Within r2SCAN+rVV10, a neutral H interstitial in K2ThSnSe4 [P2/m] (32-atom cell, from the pure elements) (remark: doubtful: it includes the strain energy of another functional's geometry) is found to have an energy of formation of 1.73 eV. Within optB88-vdW, Va_O⁰ in Mg2Sc6CO [Fm-3m, No. 225] (40-atom simulation cell) is found to have a DOS near EF (about ±0.4 eV) of 0.989 states/eV per atom.